Formula  Case  Theory  Remark  ¹⁷O quadrupole coupling C_Q (eQV_zz/h) [MHz]
amorphous InGaZnO4 (cooled at 3 K/ps)  O atom (bonded to 1 In, 1 Ga and 1 Zn; 3.26 Å from the defect) at interstitial H (charge -1; as H on metal; nearest metals Zn at 1.8 Å, Zn at 2.0 Å, Ga at 2.0 Å, Ga at 2.8 Å and Zn at 3.1 Å)  HSE06 on r2SCAN geometries  such values missed their lab check; a learned potential made the glass; usually not the lowest form at this charge  5.97